Simulation summary

We ran r2SCAN+rVV10 on the P21/c monoclinic phase of Hf0.5Zr0.5O2 with Yb dopants at 6.25% of cation sites and charge-neutralizing O vacancies at 1.56% of sites (fully relaxed, single Hf15Zr15Yb2O63 SQS) and found that its O effective coordination number is 3.4 and its mean bond length around O is 2.137 Å.